First-principles data

We ran r2SCAN+rVV10 on rescaled PBEsol geometries on atomic silicon adsorbed on the (111) surface of Cu (copper) (Fm-3m) (unreconstructed, with the A step (close-packed, with a square microfacet), on the vicinal (557) surface with terraces 12.4 Å wide, one Si per 7.6 Å of step) (remark: this method missed its lab check) and found that its step binding energy (most stable step site vs. most stable terrace site, positive if the step is favored) is 1.05 eV, its change in step energy per unit length on moving Si from the terrace to the step is -138 meV/Å, its base-10 logarithm of the occupation of the most favourable step site relative to the most favourable terrace site (dilute Boltzmann approximation, 25 °C) is 17.7, its base-10 logarithm of the occupation of the most favourable step site relative to the most favourable terrace site (dilute Boltzmann approximation, 200 °C) is 11.1 and its base-10 logarithm of the occupation of the most favourable step site relative to the most favourable terrace site (dilute Boltzmann approximation, 400 °C) is 7.8. When Nb on Rh's site in RhSi (Pnma) is calculated with optB86b-vdW on r2SCAN geometries (remark: not checked against measurements; may not be converged with the cell's size), the solution energy of Nb relative to bulk Nb and bulk Rh is 1.83 eV. We ran r2SCAN on an interstitial molybdenum atom (Mo_i) in V2N (divanadium nitride) (P-31m) and found that its Bader charge on Mo is -0.89 e, its magnetic moment on the Mo atom is 0 Bohr magnetons, its trace of the relaxation volume tensor is 19.2 Å3 and its closest Mo-V contact is 2.10 Å. When an O atom (bonded to 2 In and 1 Zn; 3.96 Å from the defect) at an O vacancy holding two H (charge 0; as two H on metals; the missing O was bonded to 2 In and 2 Zn; nearest metals In at 2.1 Å, Zn at 2.3 Å, In at 2.4 Å, Zn at 2.6 Å and Zn at 3.7 Å) in In-Ga-Zn oxide (amorphous, 5:1:3 metal atomic ratio) is calculated with LAK on r2SCAN geometries (remark: such values missed their lab check; a learned potential made the glass), the NQCC C_Q for ¹⁷O is 4.87 MHz. We ran r2SCAN on r2SCAN+rVV10 geometries on a surface Ti atom (bonded to 5 O, and to Cl of the adsorbate; 1.6 Å below the adsorbate-free surface's top heavy atom; one of 2 alike) beside intact adsorbed SiHCl3 on hydroxyl-covered anatase TiO2(001) with a terminal OH density of 4.7 × 10¹⁴ cm⁻² (coverage 0.78 per nm²) (remark: the real surface's full reconstruction is left out) and found that its initial-state Bader charge of Ti (no core hole) is 2.29 e, its q_Bader(Ti) with the core hole (hole charge included) is 2.08 e and its range (max − min) of Ti 2p3/2 shifts over like atoms in the initial-state approximation is 0.30 eV. When carbon on the oxygen site with added hydrogen near the interface of a-HfO2 on a-In2O3 (6.4 Å into the amorphous In2O3 from interface 1) is calculated with TASK (remark: one site in one model; shallow levels aren't counted; includes a wider rearrangement of the stack), the charge state stable throughout the band gap of amorphous In2O3 is 7 e. When the lanthanum-hafnium pair (LaAl–HfAl) in alpha-aluminum(III) oxide (charge +1, atom: O with 3 Al at 1.85 to 2.03 Å and 1 Hf at 2.01 Å, 2.0 Å from the defect) is calculated with PBEsol ΔSCF on r2SCAN geometries (remark: such values missed their lab check), the O 1s core-level shift relative to the perfect crystal is 0.44 eV. When an O vacancy (charge 0; 4.9 Å into the amorphous SiO2 from the interface; nearest its centre are Si at 1.3 Å, Si at 1.4 Å and O at 2.2 Å) in a stack of monoclinic-phase (001) HfO2 on top of a-SiO2 is calculated with PBEsol on HSE06 geometries (remark: atoms' shifts narrowly missed their lab check; one small model of the interface), the defect-induced Si 2p BE shift in the initial-state approximation (one atom, 3.9 Å from the defect center) is 0.07 eV, the initial-state contribution to the defect-induced O 1s binding-energy shift ΔEB, averaged over 2 atoms at a distance of 3.9 Å from the defect center is -0.01 eV and the defect-induced Si 2p BE shift in the initial-state approximation (one atom, 4.0 Å from the defect center) is 0.01 eV. We ran TASK on r2SCAN geometries on S-substituted AlAs (F-43m, As-site dopant fraction 6.25%, dopant concentration 1.4×10²¹ cm⁻³) (periodic array of neutral dopants, at the undoped r2SCAN lattice, no spin-orbit coupling) (remark: not checked against measurements) and found that its penetration of the Fermi level into the conduction band of the impurity-free host with as many electrons in a uniform positive background is 0.542 eV. When the cleavage of the Ga–N bond by HF in water for the Ga(NH2)2(NH3)-NHGa(NH2)2(NH3) cluster model of GaN (3 further explicit waters, etchant at 1 mol/L, a path on which the metal first binds the new group) is calculated with LC-ωPBE-D3(BJ)/SMD//B3LYP-D4 (remark: this method missed its lab check; the change with temperature is unreliable; the metal has fewer neighbors than in many solids, so may react far more easily than its film; the metal may hold too few waters; ωB97M-V's barriers on metals are below measured ones; forms with a further bridge, which can be much lower, were left out), the log10 k (Eyring, per bond, k in s⁻¹, 80 °C, 1 M etchant) is 2.5. When polar orthorhombic (Pca21) HfO2 with Be on 3.12% of the cation sites and compensating vacancies on 1.56% of the O sites ((001) film at 0% biaxial strain, one quasi-random Hf31BeO63 cell, uniform polarization reversal through the tetragonal structure) is calculated with r2SCAN (remark: not checked against measurements; the tetragonal structure is distorted), the ΔEsw (switching barrier) is 51.4 meV per formula unit, the relative energy of the reversed state (initial state = 0, dopants not redistributed) is 5.6 meV per formula unit and the half of the polarisation reversal 2P_s along the c-axis is 48.2 μC cm⁻². We ran rev-vdW-DF2//r2SCAN+rVV10 on the reaction SiHCl* → SiCl* + H* (decomposition of an adsorbed fragment; the group's H moves to a surface Ge atom that is bonded to its site) bridging neighbouring atoms of two dimers in one row (Ge and Ge) on otherwise unpassivated Si(001)-(2×1) with Ge in the topmost layer (2.36 nm² cell) (remark: r2SCAN+rVV10 missed its lab check on barriers; the reference surface relaxed to a lower form) and found that its barrier height is 0.90 eV. When Ir at the Σ13 (510)[001] symmetric tilt grain boundary in bcc Mo (substituting on the most compressed Mo site, one solute atom per 0.76 nm²) is calculated with r2SCAN (remark: this method missed its lab check), the ΔE_seg (bulk Mo substitutional reference, negative = exothermic segregation) is -0.54 eV. We ran RPBE ΔSCF on r2SCAN+rVV10 geometries on a surface Ta atom (bonded to 10 Ta, and to Hf of the adsorbate; 0.1 Å below the adsorbate-free surface's top heavy atom) beside the adsorbed product of the step Hf(NMe2)4 → Hf(NMe2)3* + NMe2* on bare Ta(110) (coverage 0.81 per nm²) (remark: its lab check passed, but had no case like this; the product may have lower forms) and found that its BE(Ta 4f7/2) relative to the Fermi edge with single-line experimental calibration is 21.69 eV and its tantalum 4f7/2 core-electron binding energy shift (ΔCEBE) from the same level in the substrate is 0.13 eV. When Mg on C's site next to Sn on C's site in C (Fd-3m) (charge +2, spin 1, about C3v symmetry, nucleus: C with 4 C at 1.52 to 1.55 Å, 2.37 Å from the atom with the most spin, mean of 6 alike) is calculated with r2SCAN on HSE06 geometries (remark: probably depends on the cell's size), the spin density integrated over the atom's Voronoi cell is 0.023 electrons. When a Si vacancy with added 2 H near the interface of SiO2 on Si(001) (model 2) (2.7 Å into the Si from interface 1) is calculated with r2SCAN (remark: one site in one model; this method missed its lab check), the relaxed Si-H bond length, charge 0 is 1.497 Å, the harmonic Si–H stretching wavenumber in charge state 0 is 2137 cm^-1, the fundamental Si-H stretch frequency (anharmonic), charge state 0 is 2065 cm^-1, the harmonic Si–deuterium stretch wavenumber, q = 0 is 1537 cm^-1 and the anharmonic Si-D stretching frequency, charge state 0 is 1500 cm^-1. When Sn interstitial in a-LaAlO3 (Fermi level at mid-gap) is calculated with PBEsol on r2SCAN geometries (remark: not checked against measurements; a learned potential made the glass), the energetically favored charge state is 2 e. We ran PBE0-D3(BJ)//ωB97X-D3(BJ) on the homogeneous gas-phase silylation step Co(CH2CHCH2)(CO)3 + Si2Cl6 → Co(SiCl3)(CO)3 + SiCl3CH2CHCH2 (remark: not checked against measurements; an atom bridges the metal and another atom in the product) and found that its molar reaction enthalpy ΔrH at T = 298 K is 0.1 kJ mol⁻¹. We ran HSE06 on interstitial H near the interface of HfO2 on GaAs(110) (1.7 Å into the amorphous HfO2 from interface 2, the lower (110) face of GaAs against HfO2, bonded to 1 O at charge +1, bonded to 1 Ga + 1 Hf at charge -1) (remark: one site in one model; one charge is only metastable; the H stays a proton, with its electrons on the stack's own atoms; this method missed its lab check) and found that its +1/0 trap level above the GaAs valence band edge is 1.56 eV, its Ec − E(+1/0), GaAs is -0.31 eV, its +1/0 CTL referenced to the VBM of amorphous HfO2 is 4.68 eV and its (+1/0) charge transition level below the CBM of amorphous HfO2 is 0.87 eV. We ran r2SCAN on a Zn atom (bonded to 4 O; 3.08 Å from the defect) at an O vacancy holding two H (charge +2; as one H on metal and a hydroxyl; the missing O was bonded to 4 Zn; nearest metals Zn at 1.8 Å, Zn at 2.1 Å, Zn at 2.7 Å, Zn at 2.9 Å and Ga at 3.5 Å) in In-Ga-Zn oxide (amorphous, 1:3:6 metal atomic ratio) (remark: such values missed their lab check; a learned potential made the glass) and found that its zinc-67 quadrupolar coupling C_Q is -18.2 MHz and its EFG asymmetry parameter η is 0.61. We ran r2SCAN on an isolated 0.64 nm thick (110) slab of HfN (hafnium(III) nitride) (Fm-3m) (4 atomic layers, 300 K, current along [1-10]) (remark: not checked against measurements; magnetic here, unlike the bulk, perhaps spuriously; functionals differ widely on its moments) and found that its width-normalised Sharvin conductance GSh/W is 6.18 G₀/nm, its Sharvin conductance per unit cross section GSh/A is 0.752 ×10¹⁵ S/m², its ratio of ballistic conductance per cross-sectional area to that of the bulk is 0.651, its conductivity normalised by its bulk value at the same constant τ is 0.372 and its relative contribution of the majority spin channel to the total ballistic conductance is 61 %. When a C atom (in C5CrO5; bonded to O and Cr; C-O 1.15 Å, C-Cr 1.83 Å) of the adsorbed product of the step Cr(CO)6 → Cr(CO)5* + CO on α-cristobalite SiO2(101) slab with single (Q3) silanols at a coverage of 4.9 nm⁻² (coverage 0.61 per nm²) is calculated with HSE06 ΔSCF on r2SCAN+rVV10 geometries (remark: its lab check passed, but had no case like this; the product may have lower forms; less sure, as electrons probably drifted into a level that the hole pulls down), the C 1s binding energy (referenced to the vacuum level of the adsorbate-free surface, calibrated to one measured line) is 292.32 eV. We ran TASK on an N vacancy near the interface of amorphous Al2O3 on amorphous Si3N4 (5.2 Å into the amorphous Si3N4 from interface 2, at a site bonded to 3 Si) (remark: one site in one model; the defect moves or rebonds away from this site; its rebonding leaves an atom further out short of a bond; not converged with the cell's size; the same calculation in HSE06 missed its lab check) and found that its +3/-1 CTL referenced to the VBM of amorphous Si3N4 is 2.09 eV. When Mo diffusion along the Σ13 (31-40)[0001] symmetric tilt grain boundary in hcp Ru is calculated with PBEsol (remark: the same calculation in r2SCAN missed its lab check), the relative energy of substitutional Mo, referenced to the most stable Mo state there is 0.00 eV, the E(Mo_Ru + V_Ru pair) − E(most stable Mo state there) is 1.51 eV and the energy of the Mo interstitial/interstitialcy relative to the lowest-energy Mo configuration there is 2.26 eV. When the splitting of adsorbed WO2Cl2 into adsorbed WOCl2 and one O adatom on the Si-terminated (112) face of tetragonal WSi2 precovered with oxygen at an areal density of 12.1 atoms/nm² (1.24 nm² cell) is calculated with harmonic transition-state theory on optB88-vdW//rev-vdW-DF2 (remark: the same calculation in rev-vdW-DF2 missed its lab check on clean surfaces' barriers; the surface itself rearranges; the layer rearranges into a higher form than its reference, and a lower one may exist; an adsorbed state may be short-lived; it may split as it lands; the barrier may be far too high, as the path may not begin at the reactant's lowest pose; may include a further rebuilding of the surface; only an estimate, as no saddle converged; may be too fast, as any rise to the separated fragments isn't counted), the lg(k_fwd/s⁻¹) at 200 °C is 9.9, the lg(k_fwd/s⁻¹) at 300 °C is 10.4 and the lg(k_fwd/s⁻¹) at 400 °C is 10.7. We ran r2SCAN on beryllium substituting for nitrogen (BeN) in TiN (titanium(III) nitride) (Fm-3m) (remark: not checked against measurements) and found that its solution energy of Be relative to bulk Be and N2 is 5.21 eV. When the Langmuir–Hinshelwood step WBr5* + AlH2* → WBr4* + AlH2Br* on W(110) is calculated with RPBE//rev-vdW-DF2 (remark: the path may rise further; a much lower path may exist; only an estimate, as no saddle converged; further bonds break past the saddle), the Ea relative to separately adsorbed reactants is 3.19 eV. When the sulfur-copper pair (SO–CuZn) in wurtzite zinc monoxide (P6_3mc) (charge 0, spin 1/2, about Cs symmetry, nucleus: O with 1 Cu at 1.91 Å and 3 Zn at 1.96 to 1.98 Å, 1.91 Å from the atom with the most spin, mean of 2 alike) is calculated with PBEsol on HSE06 geometries, the ¹⁷O hyperfine coupling (Axx + Ayy + Azz)/3 is -14.5 MHz, the ¹⁷O anisotropic HFCC A_aniso (A∥ = A_iso + 2A_aniso) is -15.6 MHz, the ¹⁷O nuclear quadrupole coupling e²Qq/h is 0.72 MHz and the spin density integrated over the atom's Voronoi cell is 0.094 electrons. When the O atom (of those within 4 Å) whose 1s level changes most at an O vacancy (charge +2) in In2O3 in the amorphous phase is calculated with r2SCAN (remark: such values missed their lab check; a learned potential made the glass; some sites aren't minima in HSE06; some sites include a lasting rearrangement of the glass), the average absolute ¹⁷O quadrupole coupling constant C_Q for 29 sites is 3.81 MHz, the ¹⁷O NMR quadrupolar coupling magnitude abs(C_Q), lowest of 29 sites is 0.67 MHz, the max abs(C_Q) of ¹⁷O over 29 sites is 6.53 MHz, the standard deviation (1σ) of the magnitude of the ¹⁷O quadrupolar coupling constant C_Q over 29 sites is 1.64 MHz, the average absolute quadrupolar coupling constant C_Q of O-17, 17 sites bonded to 3 In is 4.81 MHz and the average absolute quadrupolar coupling constant C_Q of O-17, 11 sites bonded to 4 In is 2.40 MHz. We ran HSE06 on the oxygen-magnesium pair (O_i–Mg_Si) in 4H-carborundum (4H polytype, charge +1, spin 1/2, on the quasi-cubic site of Si, about C1 symmetry, nucleus: Mg with 1 O at 1.99 Å and 4 C at 2.02 to 2.46 Å, part of the defect, 2.1 Å from the atom with the most spin) (remark: the isotropic part lacks core polarization) and found that its ²⁵Mg A-tensor eigenvalue closest to zero is -3.61 MHz, its magnesium-25 hyperfine interaction along the principal axis of second-strongest coupling is 8.65 MHz and its magnesium-25 hyperfine interaction along the principal axis of strongest coupling is 9.22 MHz. When zinc substituting for bismuth (ZnBi) in rhombohedral dibismuth triselenide (R-3m) (in the growth that favours it most, with chemical potentials relative to the elements of -1.66 eV for Zn and -1.09 eV for Bi) is calculated with r2SCAN+rVV10 with HSE06 band edges + a hydrogenic model with r2SCAN's band mass (remark: not checked against measurements), the formation energy in the 0 charge state with the Fermi level at the valence band maximum is 1.03 eV. When the vacancy-germanium pair (VO–GeY) in cubic yttrium sesquioxide (charge -2, spin 1/2, on the Y site with 6 O at a mean 2.28 Å, about C1 symmetry) is calculated with HSE06, the combined contribution of all germanium atoms to the net spin magnetisation is 0.62 electrons, the combined contribution of all oxygen atoms to the net spin magnetisation is 0.23 electrons and the combined contribution of all yttrium atoms to the net spin magnetisation is 0.14 electrons.